{"formula": "berndtite (SnS₂)", "sg": "P-3m1", "xc": "PET-OMat-S+D3(BJ) (machine-learned potential)", "energy of formation [eV/atom]": -0.55, "measured": "formation enthalpy = -153.6 kJ/mol (298 K)"}
{"formula": "AlGaN₂", "sg": "R3m", "case": "neutral Ga-on-Al antisite defect, 28-atom host supercell, chemical potentials taken from the elemental phases", "xc": "LAK", "remark": "doubtful: it includes the strain energy of another functional's geometry", "defect formation energy [eV]": 1.83}